First-principles data

CuF3 in C2/m
functional: r2SCAN+rVV10 shifted to the HSE06 gap
refractive index at 589 nm normal to the ab plane: 1.74
na(589 nm): 1.88
refractive index n along [010] at λ = 589 nm: 1.88

LiBaGdS3 in C2/m
functional: r2SCAN shifted to the HSE06 gap
RI at 589 nm (7° from the c axis): 2.32
refractive index nearly perpendicular to (100) at a wavelength of 589 nm: 2.40
refractive index n along [010] at λ = 589 nm: 2.41

CsPuSbO6 in Imma
functional: r2SCAN shifted to the HSE06 gap
na(589 nm): 2.15
refractive index n along [010] at λ = 589 nm: 2.19
c-axis refractive index at 589 nm: 2.12

FeGeOS in P212121
functional: r2SCAN shifted to the HSE06 gap
na(589 nm): 2.78
refractive index n along [010] at λ = 589 nm: 2.57
c-axis refractive index at 589 nm: 2.56

CeBS3 in Pna21
functional: r2SCAN shifted to the HSE06 gap
na(589 nm): 2.27
refractive index n along [010] at λ = 589 nm: 2.34
c-axis refractive index at 589 nm: 2.33

C14H8Cl2N2O2 in P21/c
functional: r2SCAN+rVV10 shifted to the HSE06 gap
refractive index n along [010] at λ = 589 nm: 1.69
refractive index at 589 nm approximately along c*: 1.95
n(589 nm) at 4° from the a axis: 2.28

C16H8Cl2N2O2S2 in P-1
functional: r2SCAN+rVV10 shifted to the HSE06 gap
refractive index nearly perpendicular to (100) at a wavelength of 589 nm: 1.48
index of refraction at 38° to the b-axis for a wavelength of 589 nm: 2.06
RI at 589 nm (36° from the c axis): 2.55

Ag8Sb5As3S16 in P1
functional: r2SCAN shifted to the HSE06 gap
n(589 nm) at 21° from the a axis: 3.48
index of refraction at 45° to the b-axis for a wavelength of 589 nm: 3.53
RI at 589 nm (35° from the c axis): 3.85

C6H6I2N2O in P-1
functional: r2SCAN+rVV10 shifted to the HSE06 gap
index of refraction at 40° to the b-axis for a wavelength of 589 nm: 1.69
n(589 nm) at 46° from the a axis: 1.97
RI at 589 nm (37° from the c axis): 2.81

NiPSe3 in R-3
functional: r2SCAN+rVV10 shifted to the HSE06 gap
refractive index at 589 nm (E ⊥ c): 3.70
c-axis refractive index at 589 nm: 2.73

C16H15N3 in P-1
functional: r2SCAN+rVV10 shifted to the HSE06 gap
RI at 589 nm (46° from the c axis): 1.58
index of refraction at 41° to the b-axis for a wavelength of 589 nm: 2.10
n(589 nm) at 40° from the a axis: 2.16

FrNi2Se3 in R-3m
functional: r2SCAN+rVV10 shifted to the HSE06 gap
refractive index at 589 nm (E ⊥ c): 3.95
c-axis refractive index at 589 nm: 2.79

thortveitite-type Yb2Si2O7
functional: r2SCAN shifted to the HSE06 gap
RI at 589 nm (12° from the c axis): 1.65
refractive index n along [010] at λ = 589 nm: 1.69
n(589 nm) at 25° from the a axis: 1.70
experimental value: refractive index = 1.768 (keiviite-(Yb), thortveitite type, single crystal, at 589 nm, greatest principal value, natural mineral, some Y substitution)

RbDyO2 in R-3m
functional: r2SCAN shifted to the HSE06 gap
refractive index at 589 nm (E ⊥ c): 1.88
c-axis refractive index at 589 nm: 1.81

Fe3O2F4 in C2
functional: r2SCAN+U shifted to the HSE06 gap
RI at 589 nm (23° from the c axis): 1.79
n(589 nm) at 47° from the a axis: 1.99
refractive index n along [010] at λ = 589 nm: 2.15

Sr4P2O in P21/m
functional: r2SCAN+rVV10 shifted to the HSE06 gap
refractive index n along [010] at λ = 589 nm: 3.04
c-axis refractive index at 589 nm: 3.00
refractive index at 589 nm normal to the bc plane: 3.29

Tl3Sc2VS6 in C2/m
functional: r2SCAN shifted to the HSE06 gap
refractive index n along [010] at λ = 589 nm: 2.85
n(589 nm) at 27° from the a axis: 2.87
RI at 589 nm (43° from the c axis): 3.13

Cs2VF6 in Cmcm
functional: r2SCAN+U shifted to the HSE06 gap
na(589 nm): 1.57
refractive index n along [010] at λ = 589 nm: 1.59
c-axis refractive index at 589 nm: 1.55

C16H10CrO6S in P21/m
functional: r2SCAN+rVV10 shifted to the HSE06 gap
refractive index n along [010] at λ = 589 nm: 1.82
refractive index nearly perpendicular to (100) at a wavelength of 589 nm: 2.05
RI at 589 nm (4° from the c axis): 2.46

RbPaOCl4 in C2/m
functional: r2SCAN+rVV10 shifted to the HSE06 gap
refractive index n along [010] at λ = 589 nm: 1.80
refractive index at 589 nm normal to the bc plane: 1.83
c-axis refractive index at 589 nm: 1.88

HoBiI6 in C2
functional: r2SCAN+rVV10 shifted to the HSE06 gap
refractive index at 589 nm normal to the ab plane: 2.44
refractive index n along [010] at λ = 589 nm: 2.51
na(589 nm): 2.51

RbNpVBr6 in P-31c
functional: r2SCAN+U+rVV10 shifted to the HSE06 gap
refractive index at 589 nm (E ⊥ c): 1.78
c-axis refractive index at 589 nm: 1.73

Na2PbHf3O8 in R3m
functional: r2SCAN shifted to the HSE06 gap+SOC
refractive index at 589 nm (E ⊥ c): 2.03
c-axis refractive index at 589 nm: 1.91

Cs3OBr in P63/mmc
functional: r2SCAN+rVV10 shifted to the HSE06 gap
refractive index at 589 nm (E ⊥ c): 1.85
c-axis refractive index at 589 nm: 1.87

LiGaCl4 in P21/c
functional: r2SCAN shifted to the HSE06 gap
refractive index n along [010] at λ = 589 nm: 1.68
RI at 589 nm (37° from the c axis): 1.70
n(589 nm) at 40° from the a axis: 1.72

TlPb2InCl8 in P2/m
functional: r2SCAN+rVV10 shifted to the HSE06 gap
RI at 589 nm (38° from the c axis): 2.00
n(589 nm) at 39° from the a axis: 2.04
refractive index n along [010] at λ = 589 nm: 2.05

MoO3 in P-1
functional: r2SCAN shifted to the HSE06 gap
refractive index at 589 nm approximately along c*: 2.40
index of refraction at 11° to the b-axis for a wavelength of 589 nm: 2.49
n(589 nm) at 3° from the a axis: 2.61

Ba2CaO2Cl2 in I4/mmm
functional: r2SCAN shifted to the HSE06 gap
refractive index at 589 nm (E ⊥ c): 1.84
c-axis refractive index at 589 nm: 1.86

YH2Br in P-3m1
functional: r2SCAN+rVV10 shifted to the HSE06 gap
refractive index at 589 nm (E ⊥ c): 2.47
c-axis refractive index at 589 nm: 2.22

NaMn2AsO6 in R3
functional: r2SCAN+U shifted to the HSE06 gap
refractive index at 589 nm (E ⊥ c): 2.73
c-axis refractive index at 589 nm: 2.53

KTl2NbO4 in Pmn21
functional: r2SCAN+rVV10 shifted to the HSE06 gap
na(589 nm): 2.11
refractive index n along [010] at λ = 589 nm: 2.09
c-axis refractive index at 589 nm: 2.16

C6H14Cl5MoN2O2 in P-1
functional: r2SCAN+rVV10 shifted to the HSE06 gap
n(589 nm) at 26° from the a axis: 1.75
RI at 589 nm (52° from the c axis): 1.79
index of refraction at 37° to the b-axis for a wavelength of 589 nm: 1.86